Simulation summary

rhombohedral As1 La1 S1 Sr1 (R3m) by vdW-DF-cx => hole mass (harmonic mean over directions) 0.525 m_e, shear modulus (Hill average) 38.31 GPa, Young's modulus (Hill average) 94.59 GPa, elastic constant C11 110.3 GPa, elastic constant C12 30.72 GPa